First-principles data

crystal & symmetry & system & theory & remark & result & experiment \\
\hline
Cd$_{3}$ZnCsPAs$_{2}$ & Fmmm & - & N12 & doubtful: the gap is so narrow that the bands may be inverted & m$_{h}$* (harmonic average over directions) 0.247 m₀ & - \\
Al$_{3}$Cu$_{7}$ & C2/m & (110) face, 14.3 Å film & DFT-PBEsol & - & average distance from each atom to its closest neighbor 2.477 angstrom; film thickness (nucleus to nucleus) 13.16 angstrom; smallest interatomic separation 2.388 angstrom & - \\
SrBaSeTe & R3m & - & DFT-r2SCAN & - & m$_{h}$* (harmonic average over directions) 0.478 m₀ & - \\
In$_{4}$S$_{3}$Se$_{3}$ & C2 & (100) face, 19.6 Å film & DFT-HSE06 & - & electron affinity (EA) 5.32 eV & - \\
Hf4GaAlN2 & P-6m2 & neutral Al vacancy, 32-atom cell & vdW-DF2 & - & near-Fermi-level density of states (DOS, window half-width ≈ 0.4 eV) 0.410 states/eV per atom & - \\
Li3PTe4 & Pmn21 & - & BLYP & - & m$_{h}$* (harmonic average over directions) 0.945 m₀ & - \\
α-V2O5 & Pmmn & Zn substituting for V, 1 in 8 & RS-DDH & - & calculated widest band gap in the vicinity of the Fermi level 1.022 eV; calculated highest occupied to lowest unoccupied eigenvalue gap 0.854 eV; net spin magnetization integrated over the cell 3 Bohr magnetons; highest spin moment of any atom 1.732 Bohr magnetons & undoped V2O5 (Pmmn): band gap = 2.3 eV \\
hexagonal K3Bi & P63/mmc & - & r²SCAN+SOC & doubtful: the gap is so narrow that the bands may be crossed or inverted & calculated E$_{g}$^dir 0.041 eV & - \\
Al$_{3}$NiRhPt & I4/mmm & - & DFT-PBEsol & - & B$_{0}$ 196 GPa & - \\
NiCoFe$_{10}$ & P-1 & - & DFT-PBEsol & doubtful: it relaxed to a cell whose proportions differ from the given one's by over 8% & B$_{0}$ 185 GPa & - \\
SnAuLaCa & F-43m & antimony substitutional on tin, 1 in 8 & SCAN+rVV10 & doubtful & net spin magnetization integrated over the cell 0.013 Bohr magnetons; highest spin moment of any atom 0.001 Bohr magnetons & - \\
YZr2N3 & P-3m1 & - & BEEF-vdW & - & near-Fermi-level density of states (DOS, window half-width ≈ 0.2 eV) 0.276 states/eV per atom & - \\
trinickel silicide (Ni$_{3}$Si) & I4/mmm & (100) face, 7.0 Å film & DFT-r2SCAN & - & near-Fermi-level density of states (DOS, window half-width ≈ 0.2 eV) 1.030 states/eV per atom & - \\
disilicon carbide (Si$_{2}$C) & I-4m2 & (100) face, 8.1 Å film & DFT (LDA) & doubtful: it includes the strain energy of another functional's geometry & surface energy γ 1.82 J m-2 & - \\
Ca2Mg3Zn & R-3m & - & mBEEF & - & near-Fermi-level density of states (DOS, window half-width ≈ 0.4 eV) 0.614 states/eV per atom & - \\
CuAsO4 & I-4 & neutral Cu-on-As antisite, 24-atom cell, from the pure elements & DFT-HSE06 & - & formation enthalpy 7.02 eV & - \\
thallium triiodide (TlI$_{3}$) & Pnma & (001) face, 19.1 Å film & HSE12 & - & electron affinity (EA) 4.03 eV & - \\
Au$_{3}$Ca$_{2}$Sr & P4/mmm & (101) face, 6.9 Å film & DFT-PBEsol & - & near-Fermi-level density of states (DOS, window half-width ≈ 0.2 eV) 0.539 states/eV per atom & - \\
Sn$_{3}$Y$_{10}$As$_{3}$ & P-62m & neutral oxygen interstitial, 32-atom cell & DFT-r2SCAN & - & largest host-atom relaxation distance 0.154 angstrom & - \\
Ir$_{2}$NbTiY & I-4m2 & - & DFT-HSE06 & - & near-Fermi-level density of states (DOS, window half-width ≈ 0.2 eV) 0.539 states/eV per atom & - \\
Al$_{2}$CaBa$_{2}$P$_{4}$ & C2/m & - & PET-MAD-S 1.6+D3(BJ) (machine-learned potential) & - & B$_{0}$ 52 GPa & - \\
ZnAu$_{2}$At$_{4}$ & I-42m & (101) face, 17.1 Å film & TASK & - & calculated band-gap energy 1.52 eV & - \\
ZnCu$_{2}$Y & Pnma & (100) face, 10.2 Å film & DFT-HSE06 & - & near-Fermi-level density of states (DOS, window half-width ≈ 0.2 eV) 0.326 states/eV per atom & - \\
zircon scandium vanadate & - & gold substitutional on scandium, 1 in 6 & r²SCAN+D3(BJ)-ATM & doubtful: it includes the strain energy of another functional's geometry & substitution energy 11.84 eV & - \\
Ga$_{2}$Cu$_{3}$Y & P6$_{3}$/mmc & (10-10) face, 10.6 Å film & DFT-HSE06 & doubtful: it includes the strain energy of another functional's geometry & surface energy γ 1.52 J m-2 & - \\
Sb$_{4}$S$_{3}$Se$_{3}$ & Pmc2$_{1}$ & - & rev-vdW-DF2 & - & electron effective mass m* 0.39 m₀ & - \\
Ag$_{2}$SiAs$_{2}$ & I-42d & (110) face, 9.6 Å film & DFT-HSE06 & - & average distance from each atom to its closest neighbor 2.444 angstrom; film thickness (nucleus to nucleus) 8.957 angstrom; smallest interatomic separation 2.287 angstrom & - \\
NbCs$_{2}$SeCl$_{5}$ & I4mm & tellurium substitutional on selenium, 1 in 4 & DFT (LDA) & doubtful: it includes the strain energy of another functional's geometry & substitution energy 0.91 eV & - \\
Ti3Nb2 & I4/mmm & (001) surface, 21.8 Å film & WC & - & near-Fermi-level density of states (DOS, window half-width ≈ 0.2 eV) 1.748 states/eV per atom & - \\
Mn$_{8}$Ni$_{7}$Hf & Fd-3m & far pair & DFT-PBEsol & doubtful & pair association energy (negative favors association) -0.100 eV & - \\
Ni$_{3}$CaO$_{4}$ & Pm-3n & neutral calcium vacancy, 32-atom cell & DFT-r2SCAN & - & avg. 1NN radial relaxation around the defect (+ outward, − inward) 0.015 angstrom; largest host-atom relaxation distance 0.065 angstrom & - \\
Al$_{2}$Ga$_{4}$N$_{3}$AsP$_{2}$ & R3 & - & DFT-HSE06 & doubtful: it includes the strain energy of another functional's geometry & mixing energy relative to Ga$_{4}$Al$_{2}$N$_{3}$P$_{3}$ and Ga$_{4}$Al$_{2}$N$_{3}$As$_{3}$ in the R3 structure 2.793 meV atom⁻¹ & - \\